Calculated properties

Task: estimate the PBEsol result for CsKH2Cl4 (space group I422).
Answer: total (electronic + ionic) dielectric constant 11.3